Simulation summary

An ultrathin sheet of GaS was studied in DFT (PBE), where its E$_{vac}$ − E$_{VBM}$ equals 6.3 eV.

Within DFT (PBE), Al$_{2}$CS(11$\bar{2}$0) [R3m] (10.4 Å film) is found to have an E$_{vac}$ − E$_{VBM}$ of 4.8 eV.

SnSi$_{5}$(100) [I$\bar{4}$m2] (7.9 Å film, hydrogen-capped) was studied in HSE06@PBE, where its E$_{vac}$ − E$_{VBM}$ equals 4.8 eV.

ScAlO$_{3}$(11$\bar{2}$0) [R3c] (10.1 Å film) was studied in SCAN, where its E$_{vac}$ − E$_{VBM}$ equals 6.9 eV.

Within DFT (PBE), a (10-10) film of Sc2AlN3 (about 8 Å thick ({211} on the underlying cubic axes), with Y for the outermost Sc) is found to have an E$_{vac}$ − E$_{VBM}$ of 3.1 eV.

A (11-20) film of NaCrSe2 (about 8 Å thick (on the ordered crystal's own axes), with Hg for the outermost Na) was studied in HSE06 hybrid DFT, where its E$_{vac}$ − E$_{VBM}$ equals 5.9 eV.

A (001) film of AlN (about 10 Å thick, with Sc for the outermost Al) was studied in DFT (PBEsol), where its E$_{vac}$ − E$_{VBM}$ equals 2.5 eV.

Within PBE+D3, the (010) face of demicheleite-(I) (BiSI) (4.2 Å film) is found to have an E$_{vac}$ − E$_{VBM}$ of 6.1 eV. In experiments on BiSI (Pnma), the ionisation energy is 6.1 eV (approximate, BiOI contamination on sample surface).

Within r2SCAN meta-GGA, Pb3SSeTe(11-20) surface [P3m1, No. 156] (8.9 Å film) is found to have an E$_{vac}$ − E$_{VBM}$ of 5.0 eV.

Within DFT (PBE), YAlO$_{3}$(11$\bar{2}$0) [R$\bar{3}$c] (10.6 Å film) is found to have an E$_{vac}$ − E$_{VBM}$ of 6.4 eV.

Within PBE+D3(BJ), an ultrathin sheet of paraguanajuatite (Bi$_{2}$Se$_{3}$) (3 layers) is found to have an E$_{vac}$ − E$_{VBM}$ of 5.5 eV.

Within DFT (PBE), Ge$_{2}$N$_{2}$O(010) [Cmc2$_{1}$] (11.7 Å film) is found to have an E$_{vac}$ − E$_{VBM}$ of 6.6 eV.

Within r2SCAN+rVV10, a sheet of PbSnI6 [R3] (2 layers) is found to have an E$_{vac}$ − E$_{VBM}$ of 6.3 eV.

PbSnSeTe(11$\bar{2}$0) [R3m] (4.5 Å film) was studied in PBE0@PBE, where its E$_{vac}$ − E$_{VBM}$ equals 5.4 eV.

Within HSE06 hybrid DFT, an ultrathin sheet of FeOCl-type TiNBr (1 layer) is found to have an E$_{vac}$ − E$_{VBM}$ of 6.9 eV.

InGaS$_{3}$(10$\bar{1}$0) [R32] (3.7 Å film) was studied in DFT (PBE), where its E$_{vac}$ − E$_{VBM}$ equals 6.3 eV.

Within DFT (PBEsol), ordered Mg$_{0.75}$Zn$_{0.25}$O(11$\bar{2}$0) [R$\bar{3}$m] (7.5 Å film) is found to have an E$_{vac}$ − E$_{VBM}$ of 4.7 eV.

ordered Mg$_{0.5}$Zn$_{0.5}$Te(11$\bar{2}$0) [R3m] (8.8 Å film) was studied in HSE06@PBE, where its E$_{vac}$ − E$_{VBM}$ equals 6.0 eV.

An ultrathin sheet of ScSb$_{3}$Se$_{2}$Te$_{4}$ [Pm] (2 layers) was studied in DFT-LDA (remark: doubtful), where its E$_{vac}$ − E$_{VBM}$ equals 5.5 eV.

An ultrathin sheet of BaFI was studied in DFT (PBE), where its E$_{vac}$ − E$_{VBM}$ equals 6.8 eV.

An ultrathin sheet of ordered W$_{0.5}$Mo$_{0.5}$Se$_{2}$ [Pmma] (1 layer) was studied in DFT-LDA, where its E$_{vac}$ − E$_{VBM}$ equals 5.7 eV.

A sheet of Bi2Sb2SeTe5 was studied in DFT (PBEsol), where its E$_{vac}$ − E$_{VBM}$ equals 5.2 eV.

An ultrathin sheet of Sn$_{2}$Ge$_{2}$H (with Cl for the outermost H) was studied in r2SCAN+rVV10, where its E$_{vac}$ − E$_{VBM}$ equals 6.3 eV.

Within revPBE, a lead dopant on a germanium site (Pb$_{Ge}$) in a sheet of GeSe (1 in 16) (remark: doubtful) is found to have an E$_{vac}$ − E$_{VBM}$ of 4.1 eV.

Within vdW-DF-cx, CsGaS$_{2}$-mC16(001) (11.0 Å film) is found to have an E$_{vac}$ − E$_{VBM}$ of 5.3 eV.

An ultrathin sheet of BiAsSeTe$_{2}$ was studied in r2SCAN meta-GGA (remark: doubtful), where its E$_{vac}$ − E$_{VBM}$ equals 5.8 eV.

ordered Hf$_{0.5}$Zr$_{0.5}$O$_{2}$(110) [I4$_{1}$/a] (7.1 Å film) was studied in HSE06@PBE, where its E$_{vac}$ − E$_{VBM}$ equals 7.0 eV.

The (11-20) surface of Zn3SeTe2 [P3m1] (4.3 Å film) was studied in RPBE+D3, where its E$_{vac}$ − E$_{VBM}$ equals 5.4 eV.

InGa$_{2}$As$_{2}$Bi(11$\bar{2}$0) [P3m1] (6.4 Å film) was studied in DFT (PBEsol), where its E$_{vac}$ − E$_{VBM}$ equals 4.6 eV.

zinc-blende GaAs(110) [F$\bar{4}$3m] (6.0 Å film) was studied in PBEsol+D3(BJ), where its E$_{vac}$ − E$_{VBM}$ equals 5.0 eV. Measurements on the (110) surface of GaAs (F-43m) find an ionisation energy of 5.4 eV (single crystal, (110) face, cleaved surface, photoelectric yield spectra).

The (001) surface of rock-salt PbTe [Fm-3m] (19.3 Å film) was studied in DFT (PBEsol), where its E$_{vac}$ − E$_{VBM}$ equals 4.6 eV. As measured, PbTe (Fm-3m) has an ionisation energy of 5 eV (photoemission threshold).

An ultrathin sheet of 2H-WSSe (2 layers) was studied in DFT (PBE) (remark: doubtful), where its E$_{vac}$ − E$_{VBM}$ equals 5.5 eV.